DFT results

When the point defect C$_\text{S}$ in rhombohedral Zr$_2$PS$_2$ in No. 166 (1 in 14) is calculated with HSE06+D3(BJ), the substitution energy is 4.12 eV.

When tetragonal CaMgIn in No. 129 is calculated with MACE-MPA-0 (machine-learned potential), the bulk modulus is 33 GPa.

When the (100) surface of tetragonal cerium disulfide (CeS$_2$) in No. 129 (4.0 Å film) is calculated with BEEF-vdW, the ionization potential is 7.03 eV.

We ran MACE-MPA-0 (machine-learned potential) on the point defect Nb$_\text{W}$ in tetragonal ZrWCoSi$_2$ in No. 119 (1 in 5) and found that its substitution energy is -0.80 eV.

We ran PBEsol+SOC on tetragonal CeAgAs$_2$ (100) in No. 129 (4.0 Å film) and found that its magnetic moment is 0.14 μB/atom.

When the point defect Kr$_\text{i}^{×}$ in trigonal SrRuIrO$_6$ in No. 149 (27-atom cell, from the pure elements) is calculated with r2SCAN (remark: doubtful), the formation energy is 4.41 eV.

When the point defect Cd$_\text{Ni}$ in trigonal Ni$_2$In$_3$ in No. 164 (1 in 12) is calculated with AM05, the density of states within about 0.4 eV of the Fermi level is 0.325 states/eV per atom.

When tetragonal MgHg$_3$S$_4$ in No. 115 is calculated with HSE06, the lattice constant a is 4.157 Å, the density is 6.226 g/cm³, the mean distance to the nearest neighbour is 2.525 Å and the mean distance from Hg to its 4 nearest neighbours is 2.565 Å.

When monoclinic dithallium tritelluride (Tl$_2$Te$_3$) in No. 12 is calculated with PBEsol, the lattice constant a is 10.31 Å, the lattice constant b is 8.128 Å and the lattice constant c is 4.268 Å.

When the point defect Sb$_\text{As}^{×}$ in triclinic In$_4$AsSb$_3$ in No. 2 (32-atom cell, from the pure elements) is calculated with LDA (remark: doubtful: it includes the strain energy of another functional's geometry), the formation energy is 0.08 eV.

When orthorhombic LaCoC$_2$ in No. 38 is calculated with HSE06 (remark: doubtful: it includes the strain energy of another functional's geometry), the formation energy is -0.21 eV/atom.

We ran mBEEF on a neutral Al-on-Ti antisite (14-fold site) in Ti6Al2P in P-62m (54-atom cell, from the pure elements) (remark: doubtful: it includes the strain energy of another functional's geometry) and found that its formation energy is 0.25 eV.